{"compound": "ordered Mg0.5Cd0.25Zn0.25Te0.25Se0.75", "space_group": "Pmm2", "method": "LDA", "formation energy [eV per atom]": -0.80}
{"compound": "RbNa2CuO2", "space_group": "I4/mmm", "method": "r2SCAN", "volume [Å³ per atom]": 16.8}
{"compound": "FrPdH", "space_group": "Cmcm", "method": "PBEsol", "formation energy [eV per atom]": -0.20}
{"compound": "Mn4Rh4BiSb3", "space_group": "P-43m", "method": "SevenNet-l3i5 (machine-learned potential)", "transverse speed of sound in a polycrystal [km/s]": 1.712, "elastic Debye temperature [K]": 214.1}
{"compound": "KNbO3", "space_group": "Amm2", "system": "+2.4% biaxial strain in the (001) plane, other dimensions held", "method": "PBEsol", "energy relative to the unstrained cell [meV/atom]": 16.43, "mean in-plane stress, positive in tension [GPa]": 7.927}
{"compound": "P2S2Se", "space_group": "Immm", "method": "mBEEF", "density of states within about 0.4 eV of the Fermi level [states/eV per atom]": 0.284}
{"compound": "ZrSc2Fe3Pt6", "space_group": "C2/m", "method": "HISS", "density of states within about 0.4 eV of the Fermi level [states/eV per atom]": 0.249, "spin polarisation near the Fermi level [%]": -26.23, "largest spin moment on one atom [μB]": 3.382, "energy of mixing from ScFePt2 and ZrFePt2 in the P4/mmm structure [meV/atom]": -5.943}
{"compound": "MgHg6Se5Te2", "space_group": "R3m", "method": "PBEsol", "formation energy [eV per atom]": -0.29}
{"compound": "Y2In2AlN5", "space_group": "R-3m", "method": "GW (G0W0 from r2SCAN)", "calculated band gap [eV]": 2.16}
{"compound": "MgYAlPb2", "space_group": "P3m1", "method": "HISS", "volume [Å³ per atom]": 27.0}
{"compound": "Pb6S2Te3Se", "space_group": "Amm2", "method": "HSE06", "formation energy [eV per atom]": -0.48}
{"compound": "rock-salt BaTe", "method": "PET-OMAD-S (machine-learned potential)", "shear modulus (Hill average) [GPa]": 15.68, "Young's modulus (Hill average) [GPa]": 40.08, "elastic constant C11 [GPa]": 72.89, "elastic constant C12 [GPa]": 8.63, "elastic constant C44 [GPa]": 9.27, "Poisson's ratio (Hill average)": 0.278}